Simulation summary

According to PBE0@PBE, an ultrathin sheet of InGa2TeSe2 in Cm, No. 8 (1L) (remark: doubtful) has an E_vac − E_VBM of 6.0 eV.
At the DFT-PBEsol level, Mg3S2Se(100) surface in Immm, No. 71 (thickness t = 3.7 Å) shows an E_vac − E_VBM of 5.4 eV.
According to HISS, the (010) surface plane of gallium tantalate (GaTaO4) in Pbcn, No. 60 (thickness t = 5.8 Å) has an E_vac − E_VBM of 9.4 eV.
According to TASK, CsKCd2Sb2(11-20) surface in P-3m1, No. 164 (thickness t = 7.2 Å) has an E_vac − E_VBM of 3.7 eV.
According to HSEsol, Cs2GeI4(100) surface in I4/mmm, No. 139 (thickness t = 14.5 Å) has an E_vac − E_VBM of 5.2 eV.
According to r2SCAN+rVV10, the (100) surface of Ni2Ge3O8 in C2/m (9.4 Å film) has an E_vac − E_VBM of 5.7 eV.
According to DFT-HSE06, the (11-20) surface plane of cesium strontium bromide (CsSrBr3) in R3c, No. 161 (thickness t = 16.7 Å) has an E_vac − E_VBM of 7.4 eV.
At the DFT-r2SCAN level, BaSrZn2Sn2(11-20) surface in P-3m1, No. 164 (thickness t = 4.6 Å) shows an E_vac − E_VBM of 3.2 eV.
At the DFT-r2SCAN level, TlHF2(100) surface in I4/mcm, No. 140 (thickness t = 5.9 Å) shows an E_vac − E_VBM of 7.3 eV.
According to DFT-r2SCAN, zircon gadolinium vanadate(100) surface (thickness t = 3.6 Å) has an E_vac − E_VBM of 7.3 eV.
According to DFT-PBEsol, Rb2PBr5(100) surface in I4mm, No. 107 (thickness t = 7.7 Å) has an E_vac − E_VBM of 5.9 eV.
At the HSE12s level, the (100) surface of Sr2ZnWO6 in I4/m (5.5 Å film) shows an E_vac − E_VBM of 6.2 eV.